Crystal; Case; Functional; Remark; Bader charge of Ta (ground state) [e]; Bader charge of Ta (with the core hole, counting its charge) [e]; Range of the initial-state Ta 4f7/2 shifts over the like atoms (highest less lowest) [eV]
bare Ta(110); "surface Ta atom (bonded to 10 Ta, and to Cl and Ta of the adsorbate; 0.1 Å above the adsorbate-free surface's top heavy atom; one of 2 alike) beside reacted TaCl5 (split into Cl3Ta (on Ta) and 2 × Cl (on Ta)), coverage 0.81 per nm²"; r2SCAN on r2SCAN+rVV10 geometries; other products may be lower; 0.19; -0.56; 0.11